When cesium silver mercury chloride (Cs3AgHg2Cl8) [P-3m1, #164] is calculated with r2SCAN+rVV10, the m_n* parallel to the (001) plane is 0.39 m0 and the electron mass parallel to the c-axis is 0.69 m0.
We ran r2SCAN+rVV10 on Ba4PNI2 [P2/m] and found that its effective electron mass in the b direction is 0.36 m0, its electron effective mass at 3° from [101] is 0.40 m0 and its electron effective mass at 4° from [10−1] is 2.0 m0.
When barium scandium oxide (Ba3Sc2O6) [I4/mmm, #139] is calculated with DFT (r2SCAN), the m_n* parallel to the (001) plane is 0.74 m0.
We ran r2SCAN+U on radium uranium titanium oxide (Ra2UTiO6) [I4/mmm, #139] and found that its m_n* parallel to the (001) plane is 4.7 m0 and its electron mass parallel to the c-axis is 1.5 m0.
We ran r2SCAN+rVV10 on galenobismutite (PbBi2S4) and found that its effective electron mass in the b direction is 0.21 m0, its electron mass parallel to the c-axis is 0.27 m0 and its electron effective mass m_e* along the a direction is 0.41 m0.
We ran r2SCAN+rVV10 on tin monoselenide (SnSe) [P2_1/m, #11] and found that its electron effective mass perpendicular to the ab plane is 0.074 m0, its effective electron mass in the b direction is 0.79 m0 and its electron effective mass m_e* along the a direction is 1.3 m0.
We ran DFT (r2SCAN) on Ca2CuTeO6 [P2_1/c, #14] and found that its effective mass m_n* for electrons 18° away from the c axis is 3.4 m0, its effective electron mass in the b direction is 11 m0 and its effective mass of conduction electrons along a direction inclined 18° to the reciprocal lattice vector a* is 14 m0.
We ran r2SCAN+U on lithium molybdenum oxide (Li7MoO6) [P1, #1] and found that its electron effective mass at 7° from [10−1] is 2.8 m0, its effective mass of conduction electrons along a direction inclined 20° to the reciprocal lattice vector a* is 4.7 m0 and its conduction-band effective mass at 17° to the b direction is 14 m0.